Calculated properties

[r2SCAN on r2SCAN+rVV10 geometries] bare GaN(10-10) surface, surface N atom (bonded to 3 Ga, and to C of the adsorbate; 0.1 Å below the adsorbate-free surface's top heavy atom) beside intact adsorbed HCOOH, coverage 1.01 × 10¹⁴ cm⁻² (remark: at best metastable, as a reacted form is lower): Bader charge of N (ground state) = -1.44 e, Bader charge of N (with the core hole, counting its charge) = -1.26 e
[r2SCAN+rVV10] HfO2, polar orthorhombic Pca21 structure, O sublattice 3.12% vacant with no charge compensation, (001) film at -2% biaxial strain (Hf32O62 cell), homogeneous reversal with exchange of polar and spacer layer roles: mean travel of the anions relative to the cations = 0.601 Å, effective charge of an anion over its travel = -2.08 e